Relaxed structures from a DFT study of S on Sb's site at the Ga core of the 90° Shockley partial in GaSb (F-43m)

They can include metastable forms and reference structures, such as a clean host or a free molecule. Learned potentials proposed many of the starting structures, and made any amorphous part.

The defect in the dipole's cell (Ga288SSb287, charge +1), relaxed in r2SCAN:
576
Lattice="21.2393 -21.3152 0.0118 23.7565 21.3152 -0.032 0 0 17.3492" pbc="T T T"
Sb 22.121 -18.206 0.014
Ga 24.596 -17.307 0.012
Sb 24.489 -14.653 0.009
Sb 16.973 -14.633 0.015
Ga 19.484 -13.748 0.015
Ga 26.958 -13.729 0.007
Sb 11.88 -11.086 0.028
Sb 19.445 -11.085 0.014
Sb 26.924 -11.086 0.003
Ga 14.397 -10.165 0.014
Ga 21.955 -10.206 0.008
Sb 29.43 -7.574 -0.004
Sb 21.986 -7.546 0.01
Ga 24.495 -6.658 0.004
Ga 31.919 -6.706 0.017
Ga 9.304 -6.62 0.019
Ga 16.981 -6.644 0.01
Sb 31.967 -4.055 0.016
Sb 9.209 -3.955 0.021
Sb 17.11 -3.983 0
Sb 24.611 -3.997 0.004
Ga 4.15 -3.101 0.022
Ga 19.658 -3.103 0.007
Ga 27.123 -3.102 -0.005
Sb 19.966 -0.454 0.03
Ga 1.225 0.45 0.033
Ga 22.494 0.458 0.002
Sb 22.847 3.103 0.001
Sb 38.349 3.065 0.007
Ga 25.375 4.011 -0.001
Ga 40.845 4.021 -0.008
Ga 18.024 4.078 -0.007
Sb 33.098 6.609 0.027
Sb 18.076 6.703 0.001
Sb 25.498 6.668 0
Ga 28.021 7.55 0.004
Ga 35.628 7.53 -0.001
Ga 20.561 7.574 -0.005
Sb 20.579 10.217 0.002
Sb 28.063 10.214 0.001
Ga 15.61 11.043 0.025
Ga 23.065 11.113 -0.006
Ga 30.581 11.1 0.015
Sb 23.025 13.767 -0.008
Sb 30.555 13.771 -0.001
Ga 18.054 14.573 -0.014
Ga 25.517 14.659 -0.009
Sb 25.411 17.316 -0.016
Ga 20.402 18.183 -0.015
Sb 3.769 -0.447 0.092
Ga 8.553 0.452 0.051
Ga 33.073 3.914 0.072
Sb 15.584 13.68 0.068
Ga 34.466 -3.263 0.189
Ga 15.085 0.701 0.213
Sb 34.984 -0.683 0.696
Ga 12.714 0.885 0.806
Sb 37.623 -0.657 1.919
Sb 13.219 -3.765 2.044
Sb 11.872 3.105 2.038
Sb 30.632 -11.116 2.144
Ga 13.154 -6.491 2.139
Ga 15.855 -3.049 2.14
Sb 31.101 -0.5 2.122
Ga 26.276 0.46 2.094
Ga 42.511 0.474 2.14
Ga 7.044 4.037 2.134
Ga 14.275 4.131 2.129
Ga 9.422 7.569 2.094
Ga 24.121 18.195 2.149
Sb 18.387 -18.19 2.18
Ga 20.877 -17.292 2.183
Sb 20.752 -14.64 2.179
Sb 28.195 -14.638 2.159
Ga 15.656 -13.79 2.183
Ga 23.245 -13.755 2.174
Sb 15.65 -11.098 2.178
Sb 23.203 -11.101 2.172
Ga 33.128 -10.292 2.158
Ga 10.624 -10.152 2.201
Ga 18.177 -10.206 2.185
Ga 25.693 -10.207 2.172
Sb 33.114 -7.667 2.165
Sb 25.717 -7.556 2.17
Sb 18.214 -7.532 2.192
Sb 10.633 -7.445 2.19
Ga 20.743 -6.659 2.181
Ga 28.212 -6.68 2.162
Sb 5.461 -3.967 2.201
Sb 20.866 -3.995 2.187
Sb 28.304 -4.023 2.163
Ga 38.004 -3.272 2.169
Ga 30.797 -3.159 2.187
Ga 23.394 -3.096 2.17
Ga 7.97 -3.022 2.236
Sb 23.722 -0.446 2.153
Ga 5.07 0.46 2.246
Ga 18.816 0.455 2.228
Sb 4.6 3.102 2.17
Sb 19.134 3.102 2.174
Sb 26.636 3.107 2.153
Ga 36.934 3.862 2.169
Ga 21.64 4 2.173
Ga 29.208 3.97 2.162
Sb 29.297 6.646 2.164
Sb 36.884 6.573 2.159
Sb 14.351 6.742 2.164
Sb 21.759 6.655 2.168
Ga 31.842 7.511 2.209
Ga 16.845 7.553 2.173
Ga 24.259 7.562 2.168
Sb 16.853 10.186 2.189
Sb 24.304 10.221 2.167
Sb 31.87 10.21 2.183
Ga 19.329 11.084 2.171
Ga 26.81 11.117 2.168
Sb 19.29 13.731 2.17
Sb 26.789 13.78 2.164
Ga 21.763 14.635 2.162
Ga 29.297 14.685 2.172
Sb 21.652 17.288 2.152
Sb 23.774 20.853 2.158
Ga 35.588 -6.818 2.277
Sb 16.28 -0.423 2.27
Sb 34.287 3.01 2.293
Sb 35.56 -4.187 2.377
Sb 7.665 -0.365 2.385
Ga 33.547 0.444 2.612
S 12.716 -0.468 4.174
Sb 41.225 -0.464 4.245
Ga 29.869 0.447 4.241
Ga 38.65 0.452 4.202
Sb 10.67 6.712 4.245
Sb 22.129 -18.203 4.349
Ga 24.603 -17.303 4.349
Sb 24.482 -14.656 4.342
Sb 16.969 -14.647 4.345
Ga 19.482 -13.76 4.345
Ga 26.961 -13.772 4.336
Sb 19.448 -11.099 4.345
Sb 26.91 -11.127 4.335
Ga 29.392 -10.264 4.317
Ga 14.391 -10.152 4.335
Ga 21.957 -10.216 4.341
Sb 21.991 -7.557 4.341
Sb 29.384 -7.63 4.329
Sb 14.411 -7.451 4.315
Ga 31.882 -6.854 4.333
Ga 24.494 -6.66 4.336
Sb 31.881 -4.237 4.33
Sb 24.61 -4.004 4.332
Ga 27.115 -3.112 4.328
Ga 12.15 -2.854 4.311
Sb 27.38 -0.456 4.303
Ga 1.248 0.46 4.327
Sb 15.387 3.071 4.283
Sb 22.866 3.106 4.334
Sb 38.318 3.097 4.321
Sb 8.228 3.173 4.33
Ga 17.896 3.958 4.335
Ga 25.396 4.009 4.324
Ga 40.841 4.008 4.308
Ga 10.674 4.082 4.273
Sb 18.02 6.619 4.341
Sb 25.517 6.674 4.328
Ga 20.513 7.521 4.334
Ga 35.628 7.51 4.338
Ga 13.136 7.595 4.332
Ga 28.042 7.569 4.328
Sb 13.12 10.217 4.338
Sb 20.555 10.176 4.334
Sb 28.095 10.245 4.33
Ga 23.042 11.088 4.335
Ga 30.62 11.161 4.341
Sb 23.01 13.746 4.331
Sb 30.635 13.857 4.334
Ga 18.054 14.595 4.348
Ga 25.5 14.64 4.328
Sb 25.386 17.296 4.32
Ga 20.409 18.2 4.315
Sb 11.881 -11.102 4.359
Ga 16.96 -6.603 4.356
Ga 9.408 -6.461 4.368
Sb 39.217 -4.073 4.363
Sb 17.043 -3.929 4.368
Sb 9.446 -3.724 4.376
Ga 4.115 -3.118 4.355
Ga 19.62 -3.087 4.351
Sb 3.758 -0.46 4.35
Sb 19.963 -0.439 4.417
Ga 14.987 0.388 4.438
Ga 22.524 0.458 4.352
Sb 30.433 3.063 4.358
Sb 33.091 6.596 4.408
Ga 15.62 11.029 4.366
Sb 15.603 13.656 4.407
Ga 34.29 -3.291 4.543
Ga 33.056 3.899 4.468
Ga 8.875 0.599 4.623
Sb 33.799 -0.696 5.068
Ga 11.17 0.514 5.671
Sb 31.147 -0.673 6.261
Sb 37.663 -0.505 6.434
Ga 42.489 0.458 6.419
Sb 11.86 3.056 6.366
Ga 9.434 7.558 6.435
Sb 18.36 -18.202 6.514
Ga 20.858 -17.307 6.516
Sb 20.739 -14.651 6.517
Sb 28.196 -14.629 6.511
Ga 23.235 -13.768 6.513
Ga 15.703 -13.738 6.513
Sb 15.673 -11.065 6.499
Sb 23.191 -11.112 6.513
Sb 30.636 -11.119 6.482
Ga 33.118 -10.257 6.519
Ga 10.622 -10.165 6.526
Ga 18.196 -10.195 6.509
Ga 25.681 -10.224 6.501
Sb 25.699 -7.575 6.506
Sb 33.109 -7.631 6.529
Sb 10.633 -7.464 6.53
Sb 18.231 -7.532 6.506
Ga 20.756 -6.658 6.507
Ga 28.193 -6.718 6.5
Ga 13.163 -6.548 6.499
Sb 28.254 -4.074 6.503
Sb 5.434 -3.999 6.513
Sb 20.879 -4 6.503
Sb 13.233 -3.847 6.539
Ga 30.743 -3.275 6.479
Ga 37.962 -3.17 6.511
Ga 23.406 -3.101 6.501
Ga 7.926 -3.038 6.515
Sb 23.739 -0.452 6.509
Ga 4.887 0.458 6.538
Ga 26.252 0.477 6.49
Sb 4.597 3.115 6.505
Sb 19.115 3.09 6.506
Sb 26.615 3.12 6.503
Ga 7.049 4.049 6.514
Ga 14.309 4.018 6.474
Ga 21.631 3.989 6.496
Ga 29.167 4.006 6.496
Ga 37.039 3.991 6.528
Sb 21.754 6.648 6.501
Sb 14.331 6.659 6.485
Sb 29.28 6.671 6.506
Sb 36.95 6.66 6.505
Ga 16.819 7.524 6.511
Ga 24.259 7.547 6.496
Ga 31.817 7.547 6.543
Sb 16.843 10.165 6.532
Sb 24.301 10.207 6.499
Sb 31.86 10.23 6.518
Ga 19.326 11.057 6.503
Ga 26.807 11.099 6.498
Sb 19.299 13.703 6.501
Sb 26.778 13.761 6.494
Ga 21.763 14.643 6.497
Ga 29.283 14.658 6.495
Sb 21.656 17.301 6.489
Ga 24.128 18.207 6.488
Sb 23.798 20.869 6.46
Ga 35.596 -6.806 6.58
Sb 35.567 -4.175 6.65
Ga 15.824 -3.017 6.577
Sb 7.381 -0.418 6.575
Ga 18.648 0.456 6.569
Sb 34.519 3.063 6.637
Sb 16.031 -0.358 6.747
Ga 35.236 0.49 6.947
Sb 11.081 -0.435 8.229
Ga 30.134 0.45 8.542
Ga 10.697 4.046 8.541
Sb 14.444 -7.508 8.647
Ga 11.706 -3.018 8.604
Sb 27.547 -0.46 8.591
Sb 41.384 -0.466 8.625
Ga 38.9 0.437 8.553
Sb 30.471 3.092 8.636
Sb 10.658 6.68 8.592
Ga 13.13 7.555 8.649
Sb 22.121 -18.206 8.685
Ga 24.595 -17.308 8.683
Sb 24.489 -14.652 8.68
Sb 16.972 -14.633 8.687
Ga 19.483 -13.748 8.688
Ga 26.958 -13.726 8.667
Sb 11.881 -11.092 8.7
Sb 19.445 -11.086 8.685
Sb 26.923 -11.084 8.67
Ga 14.403 -10.188 8.672
Ga 21.955 -10.207 8.681
Ga 29.415 -10.219 8.651
Sb 29.429 -7.573 8.669
Sb 21.986 -7.547 8.682
Ga 16.986 -6.651 8.68
Ga 24.494 -6.658 8.676
Ga 31.918 -6.706 8.69
Ga 9.3 -6.626 8.701
Sb 31.966 -4.054 8.691
Sb 39.207 -4.101 8.655
Sb 9.207 -3.964 8.7
Sb 17.117 -3.992 8.684
Sb 24.611 -3.997 8.675
Ga 4.15 -3.1 8.693
Ga 19.662 -3.107 8.679
Ga 27.122 -3.102 8.668
Sb 19.991 -0.459 8.664
Ga 8.608 0.434 8.737
Ga 1.238 0.451 8.697
Ga 22.511 0.457 8.651
Sb 8.268 3.104 8.66
Sb 22.85 3.103 8.669
Sb 38.349 3.065 8.681
Sb 15.524 3.234 8.675
Ga 33.072 3.912 8.745
Ga 25.376 4.01 8.669
Ga 40.845 4.022 8.665
Ga 17.999 4.06 8.678
Sb 33.097 6.606 8.7
Sb 18.069 6.69 8.679
Sb 25.498 6.667 8.672
Ga 28.02 7.548 8.678
Ga 35.627 7.526 8.671
Ga 20.554 7.567 8.672
Sb 13.125 10.18 8.656
Sb 20.576 10.213 8.676
Sb 28.061 10.211 8.675
Ga 15.609 11.044 8.699
Ga 23.063 11.111 8.668
Ga 30.578 11.096 8.69
Sb 15.583 13.68 8.742
Sb 23.025 13.766 8.665
Sb 30.553 13.766 8.675
Ga 18.054 14.573 8.66
Ga 25.517 14.659 8.664
Sb 25.411 17.316 8.656
Ga 20.402 18.184 8.659
Sb 3.786 -0.444 8.751
Ga 34.466 -3.263 8.864
Ga 14.945 0.679 9.024
Sb 34.982 -0.683 9.371
Ga 12.667 0.658 10.021
Sb 37.622 -0.655 10.594
Sb 13.234 -3.874 10.706
Sb 11.882 3.144 10.699
Sb 28.189 -14.62 10.822
Ga 23.246 -13.754 10.846
Sb 23.201 -11.099 10.846
Sb 30.632 -11.115 10.812
Ga 33.126 -10.288 10.832
Ga 25.692 -10.207 10.843
Sb 33.114 -7.663 10.839
Sb 25.716 -7.555 10.844
Ga 28.211 -6.681 10.836
Ga 13.173 -6.559 10.784
Sb 28.302 -4.023 10.838
Ga 38.004 -3.27 10.843
Ga 23.398 -3.096 10.843
Ga 15.86 -3.048 10.823
Sb 31.096 -0.499 10.798
Sb 23.727 -0.446 10.816
Ga 26.277 0.459 10.763
Ga 42.514 0.476 10.81
Sb 4.594 3.101 10.841
Sb 19.154 3.104 10.845
Sb 26.635 3.105 10.825
Ga 36.933 3.861 10.843
Ga 21.65 4.004 10.843
Ga 29.206 3.967 10.835
Ga 7.026 4.061 10.791
Ga 14.287 4.151 10.802
Sb 29.294 6.642 10.838
Sb 36.883 6.572 10.834
Sb 21.765 6.658 10.841
Sb 14.355 6.758 10.84
Ga 9.423 7.57 10.756
Ga 16.849 7.564 10.847
Ga 24.263 7.564 10.841
Sb 24.304 10.222 10.841
Ga 19.333 11.089 10.845
Ga 26.809 11.116 10.841
Sb 19.292 13.735 10.844
Sb 26.786 13.779 10.837
Ga 21.766 14.638 10.836
Ga 29.293 14.681 10.845
Sb 21.654 17.29 10.825
Ga 24.122 18.197 10.822
Sb 23.779 20.856 10.823
Sb 18.386 -18.187 10.854
Ga 20.877 -17.291 10.855
Sb 20.752 -14.638 10.852
Ga 15.656 -13.791 10.858
Sb 15.65 -11.101 10.851
Ga 10.621 -10.165 10.874
Ga 18.177 -10.211 10.858
Sb 10.633 -7.467 10.863
Sb 18.215 -7.539 10.865
Ga 20.743 -6.66 10.853
Sb 5.452 -3.97 10.873
Sb 20.872 -3.997 10.859
Ga 30.795 -3.158 10.862
Ga 7.958 -3.027 10.908
Sb 16.42 -0.434 10.908
Ga 5.073 0.459 10.912
Ga 18.909 0.45 10.875
Ga 31.839 7.504 10.882
Sb 16.857 10.194 10.863
Sb 31.867 10.2 10.856
Ga 35.588 -6.816 10.951
Sb 34.285 3.01 10.968
Sb 35.56 -4.185 11.052
Sb 7.66 -0.364 11.06
Ga 33.543 0.444 11.287
Sb 12.681 -0.393 12.535
Ga 12.073 -2.98 12.917
Sb 41.23 -0.461 12.917
Ga 29.861 0.446 12.919
Ga 38.654 0.454 12.876
Sb 15.443 3.107 12.942
Ga 10.669 4.108 12.89
Sb 10.66 6.733 12.919
Sb 22.126 -18.201 13.023
Ga 24.6 -17.302 13.021
Sb 24.481 -14.654 13.016
Sb 16.967 -14.641 13.024
Ga 19.483 -13.76 13.021
Ga 26.958 -13.765 13.007
Sb 11.881 -11.106 13.034
Sb 19.447 -11.098 13.022
Sb 26.908 -11.122 13.008
Ga 29.394 -10.267 12.99
Ga 14.393 -10.16 13.014
Ga 21.956 -10.215 13.017
Sb 21.988 -7.555 13.018
Sb 29.385 -7.632 13.003
Sb 14.413 -7.467 12.991
Ga 31.882 -6.853 13.008
Ga 24.492 -6.661 13.013
Ga 16.961 -6.615 13.03
Ga 9.385 -6.5 13.037
Sb 31.88 -4.236 13.006
Sb 39.219 -4.07 13.037
Sb 24.609 -4.003 13.009
Sb 17.057 -3.944 13.036
Sb 9.41 -3.788 13.039
Ga 4.111 -3.116 13.027
Ga 19.63 -3.089 13.024
Ga 27.114 -3.111 13.004
Sb 3.749 -0.458 13.014
Sb 27.371 -0.455 12.981
Ga 15.157 0.443 13.04
Ga 1.242 0.461 12.998
Ga 22.555 0.456 13.027
Sb 22.874 3.106 13.006
Sb 30.43 3.062 13.034
Sb 38.319 3.099 12.996
Sb 8.199 3.239 12.993
Ga 17.93 3.991 13.004
Ga 25.399 4.008 12.998
Ga 40.841 4.012 12.985
Sb 18.04 6.642 13.013
Sb 25.518 6.672 13.002
Ga 20.529 7.536 13.007
Ga 35.627 7.508 13.014
Ga 13.13 7.604 13.004
Ga 28.04 7.563 13.002
Sb 13.121 10.224 13.013
Sb 20.562 10.186 13.008
Sb 28.088 10.236 13.004
Ga 15.622 11.034 13.04
Ga 23.048 11.094 13.01
Ga 30.611 11.144 13.014
Sb 23.011 13.75 13.006
Sb 30.619 13.833 13.006
Ga 18.056 14.598 13.022
Ga 25.501 14.643 13.003
Sb 25.384 17.298 12.994
Ga 20.412 18.202 12.989
Sb 20.014 -0.445 13.082
Ga 33.053 3.897 13.143
Sb 33.09 6.594 13.083
Sb 15.605 13.66 13.082
Ga 34.289 -3.29 13.218
Ga 8.749 0.669 13.321
Sb 33.796 -0.695 13.743
Ga 11.037 0.654 14.287
Sb 31.144 -0.673 14.937
Sb 11.822 3.123 15.035
Sb 37.665 -0.504 15.108
Ga 42.49 0.459 15.094
Ga 14.303 4.013 15.119
Ga 9.431 7.562 15.113
Sb 23.799 20.87 15.135
Sb 18.36 -18.201 15.19
Ga 20.859 -17.306 15.193
Sb 20.74 -14.65 15.194
Sb 28.187 -14.61 15.192
Ga 23.237 -13.768 15.189
Ga 15.701 -13.73 15.195
Sb 15.669 -11.055 15.187
Sb 23.191 -11.112 15.188
Sb 30.636 -11.116 15.161
Ga 33.119 -10.256 15.195
Ga 10.622 -10.167 15.202
Ga 18.195 -10.194 15.189
Ga 25.683 -10.226 15.179
Sb 25.699 -7.576 15.183
Sb 33.11 -7.63 15.205
Sb 10.634 -7.47 15.201
Sb 18.228 -7.532 15.186
Ga 20.754 -6.656 15.187
Ga 28.194 -6.72 15.175
Ga 13.168 -6.552 15.178
Sb 28.254 -4.075 15.179
Sb 5.426 -4.003 15.187
Sb 20.88 -3.998 15.183
Sb 13.225 -3.86 15.168
Ga 30.742 -3.275 15.155
Ga 37.963 -3.169 15.185
Ga 23.407 -3.099 15.18
Ga 7.918 -3.047 15.181
Ga 15.823 -3.025 15.227
Sb 23.733 -0.45 15.204
Ga 4.84 0.456 15.22
Ga 18.722 0.456 15.235
Ga 26.247 0.477 15.176
Sb 4.589 3.116 15.181
Sb 19.136 3.098 15.174
Sb 26.613 3.119 15.181
Ga 21.646 3.993 15.17
Ga 29.165 4.006 15.173
Ga 37.04 3.992 15.204
Ga 7.031 4.075 15.188
Sb 14.331 6.659 15.152
Sb 21.762 6.652 15.175
Sb 29.279 6.67 15.182
Sb 36.95 6.662 15.181
Ga 16.82 7.528 15.18
Ga 24.264 7.549 15.171
Ga 31.816 7.545 15.219
Sb 16.844 10.168 15.206
Sb 24.302 10.209 15.174
Sb 31.859 10.227 15.193
Ga 19.328 11.06 15.177
Ga 26.807 11.098 15.173
Sb 19.3 13.705 15.175
Sb 26.775 13.759 15.169
Ga 21.764 14.644 15.172
Ga 29.28 14.653 15.168
Sb 21.657 17.302 15.164
Ga 24.128 18.208 15.164
Ga 35.597 -6.805 15.255
Sb 35.567 -4.174 15.324
Sb 7.318 -0.431 15.257
Sb 16.138 -0.369 15.342
Sb 34.519 3.064 15.312
Ga 35.237 0.49 15.62
Sb 10.981 -0.457 16.771
Ga 11.712 -3.012 17.232
Ga 38.901 0.437 17.229
Ga 30.135 0.451 17.219
Ga 10.693 4.066 17.231
Ga 29.416 -10.221 17.33
Sb 14.43 -7.474 17.348
Sb 39.207 -4.102 17.33
Sb 27.548 -0.459 17.271
Sb 41.385 -0.466 17.301
Sb 8.263 3.118 17.324
Sb 30.472 3.094 17.312
Sb 15.542 3.279 17.334
Sb 10.657 6.695 17.28
Ga 13.135 7.552 17.32
Sb 13.127 10.178 17.331
